DFT results

| Formula | Space group | Theory | Remark | Energy of mixing from Zn2STe and Zn2SSe in the P-4m2 structure [meV/atom] |
|---|---|---|---|---|
| Zn6S3Te2Se | C2 | HSE | doubtful: it includes the strain energy of another functional's geometry | 3.799 |